Computed values

Calculations on lithium metatantalate (space group R3c) (LiNbO3-type structure, in hydrostatic tension) with r2SCAN yield a length of the most stretched Li–O bond at 0% mean linear strain of 2.034 angstrom, a length of the most stretched Li–O bond at 0.8% mean linear strain of 2.078 angstrom, a length of the most stretched Li–O bond at 2% mean linear strain of 2.155 angstrom, a length of the most stretched Li–O bond at 4% mean linear strain of 2.332 angstrom, a length of the most stretched Li–O bond at 4.5% mean linear strain of 2.387 angstrom and a length of the most stretched Li–O bond at 5% mean linear strain of 2.450 angstrom.